First-principles data

solid Ti(C8H14NO2)2(OiPr)2 (C8H14NO2 has SMILES CCN(CC)C(=O)C=C(C)[O-]), molecular crystal, space group P21/c, 4 formula units per primitive cell, hypothetical packing copied from the Zr analogue / PBE0-D4//rev-vdW-DF2 (remark: the same calculation in rev-vdW-DF2 missed its lab check on differences between like compounds) / static sublimation energy (no vibrations): 143.1 kJ/mol / sublimation enthalpy at 298 K (estimated as the static energy minus 2RT): 138.2 kJ/mol / D4 dispersion part of the static sublimation energy: 160.2 kJ/mol
clean tungsten (110) surface, reaction Mo(PhEt)2 → C16H19Mo* + H* (by C-H scission; Mo(PhEt)2 = bis(ethylbenzene)molybdenum) at a full inhibitor layer of 3-hexyne (bound by hexyne → C6H9* + ½ H2; 3.4 per nm²), 1.48 nm² surface unit cell, gas-phase pressure of 10 Pa / transition-state theory on rev-vdW-DF2//r²SCAN+rVV10 (remark: not checked against measurements; a structure isn't fully relaxed; with estimated vibrations) / log10 of the reaction probability per collision (250 °C): -17.0
amorphous Ga2O3, O atom (bonded to 3 Ga; 2.67 Å from the defect) at an O vacancy holding one H (charge -1; as H on metal; the missing O was bonded to 3 Ga; nearest metals Ga at 1.5 Å, Ga at 1.7 Å, Ga at 2.2 Å, Ga at 2.9 Å and Ga at 3.4 Å) / r²SCAN (remark: not checked against measurements; a learned potential made the glass; metals trap two of the electrons, and in HSE06 such forms are almost never as stable as charge +1; includes a lasting rearrangement of the glass; without the cell's charged background, about 0.2 eV higher per unit of positive charge; with the core hole its sign may differ) / initial-state O 1s binding-energy shift (relative to its element's mean in the defect-free film): 0.09 eV / initial-state O 1s binding-energy shift (relative to the same atom without the defect): 0.19 eV
SiO2/GaN system (polar GaN orientations), Ga atom (bonded to 1 H at 1.54 Å and 3 O at 1.81 to 1.87 Å; bonded to the added H; 2.8 Å into the amorphous SiO2 from the interface at the N face (000-1) of GaN) at interstitial H (charge -1; 4.0 Å into the amorphous SiO2 from the interface at the N face (000-1) of GaN) in a stack / r²SCAN ΔSCF on HSE06 geometries (remark: atoms' shifts narrowly missed their lab check; one small model of the interface; atoms move off their sites; includes this model's interface dipole) / core-level Ga 2p binding-energy shift (relative to the mean line inside the GaN without the defect): -1.17 eV
non-crystalline GeO2, reaction Ge-O + H2 → Ge-H + H-O of one molecule with one Ge-O bond, scission of a representative 1.75 Å bond, with 4 O around the attacked germanium and 2 Ge subtending 132° at the leaving oxygen / rev-vdW-DF2 on r²SCAN+rVV10 geometries (remark: not checked against measurements; a learned potential made the glass) / energy of the molecule beside the bond before it reacts (relative to the free gas and the empty glass): -0.09 eV
amorphous In-Ga-Zn oxide (In:Ga:Zn = 4:1:1), Ga atom (bonded to 4 O; 2.37 Å from the defect) at an O vacancy holding two H (charge +2; as one H on metal and a hydroxyl; the missing O was bonded to 2 In, 1 Ga and 1 Zn; nearest metals In at 1.6 Å, Ga at 2.4 Å, In at 2.5 Å, Zn at 2.8 Å and In at 3.7 Å) / LAK on r²SCAN geometries (remark: such values missed their lab check; a learned potential made the glass) / quadrupole coupling C_Q of ⁷¹Ga: 13.8 MHz
the gas-phase dissociation MoHCl3⁺ → MoCl3⁺ + H / ωB97M-V//ωB97X-D3(BJ) (remark: not checked against measurements) / dissociation energy at 0 K: 2.44 eV
gas-phase reaction W(PF3)3 → W(PF3)2 + PF3 / PBE0-D3(BJ) / W-P distance to the leaving ligand in the reactant: 2.197 Å / total Wiberg-Mayer bond order to the leaving ligand: 1.31 / relaxed force constant of the bond that breaks: 336 N/m / Bader charge on the leaving ligand in the reactant: -0.21 e / electronic dissociation energy to unrelaxed fragments: 308 kJ/mol
adsorbate-free Ru(0001), F atom (bonded to 3 Ru of the surface; one of 3 alike) of reacted ClF3 (split into Cl (on Ru) and 3 × F (on Ru)), surface coverage 0.99 nm⁻² / RPBE ΔSCF on r²SCAN+rVV10 geometries (remark: not checked against measurements; other products may be lower) / core-level F 1s binding-energy shift (relative to F bonded to Cl in gaseous ClF3, the mean over its unlike such atoms, after adding the adsorbate-free surface's work function): -4.91 eV
one Co atom on free-standing monolayer 1T-HfSe2 with two Se vacancies, one in each face and as close as they can be, where it lands / r²SCAN+rVV10 (remark: the spin state depends on the k-mesh) / Hirshfeld moment of Co: 0.64 μB / net spin moment: 1 μB
wz-AlN with a cation-site Yb concentration of 16.7%, zero external stress, random alloy modelled by one Al40Yb8N48 SQS / r²SCAN+rVV10 (remark: this method missed its lab check) / optical permittivity perpendicular to c: 4.63 / optical permittivity along c: 4.80
the reaction TaNCl3* + H* → TaNCl2* + HCl* on N-terminated ε-TaN(10-11) / harmonic transition-state theory on RPBE//rev-vdW-DF2 (remark: probably too high; only an estimate, as no saddle converged; a reactant or product has no intact minimum) / log10 of the forward rate constant in s⁻¹ (200 °C, per site at unit coverages): -13.6 / log10 of the forward rate constant in s⁻¹ (300 °C, per site at unit coverages): -8.5 / log10 of the forward rate constant in s⁻¹ (400 °C, per site at unit coverages): -5.0